Computed values

Calculations on Pt3Ni4Ge3Si (space group P3m1) (+1.6% biaxial strain in the (0001) plane, other dimensions held) with r2SCAN yield a mean density of states in a window of roughly ±0.4 eV centred on E_F of 0.431 states/eV per atom.
Calculations on Ti6Co3Al7 (space group Pmm2) with r2SCAN yield a mean density of states in a window of roughly ±0.4 eV centred on E_F of 0.681 states/eV per atom, a degree of spin polarisation around E_F of -2.66 % and a highest spin magnetic moment among all atomic sites of 1.636 μB.
Calculations on C14 Fe2Hf with LDA (VWN) yield a mean density of states in a window of roughly ±0.4 eV centred on E_F of 1.060 states/eV per atom, a degree of spin polarisation around E_F of -8.31 % and a highest spin magnetic moment among all atomic sites of 1.608 μB.
Calculations on GaAlNAs (space group No. 7) (in the unit cell of AlGaNP) with PBE+D3 yield a mean density of states in a window of roughly ±0.4 eV centred on E_F of 0.137 states/eV per atom.
With PBE, we obtain for Ga5Mo2 (space group No. 127) a mean density of states in a window of roughly ±0.4 eV centred on E_F of 0.491 states/eV per atom.
Calculations on MoWNb2Se8 (space group No. 44) (-4.5% (010) biaxial strain, out-of-plane dimension fixed) with PBE+D3(BJ) (remark: doubtful) yield a mean density of states in a window of roughly ±0.4 eV centred on E_F of 0.453 states/eV per atom.
With r2SCAN, we obtain for linnaeite (Co3S4) a mean density of states in a window of roughly ±0.4 eV centred on E_F of 0.642 states/eV per atom.
With PBEsol, we obtain for FeZrRbAs2 (space group No. 119) (AFM, alternating (110) planes) (remark: doubtful) a mean density of states in a window of roughly ±0.4 eV centred on E_F of 0.718 states/eV per atom.
With PBE, we obtain for Co6Nb7 (space group No. 166) (-1% isotropic strain within the (0001) plane) a mean density of states in a window of roughly ±0.4 eV centred on E_F of 1.063 states/eV per atom.
With optB88-vdW, we obtain for Nb5TaN6 (space group No. 12) (-2% isotropic strain within the (001) plane) a mean density of states in a window of roughly ±0.4 eV centred on E_F of 0.372 states/eV per atom.
Calculations on NiTlO3 (space group No. 161) with WC yield a mean density of states in a window of roughly ±0.4 eV centred on E_F of 0.391 states/eV per atom, a degree of spin polarisation around E_F of -4.83 % and a highest spin magnetic moment among all atomic sites of 0.364 μB.
Calculations on WNb3O8 (space group No. 65) (+2% isotropic strain within the (010) plane) with r2SCAN+rVV10 yield a mean density of states in a window of roughly ±0.4 eV centred on E_F of 0.436 states/eV per atom.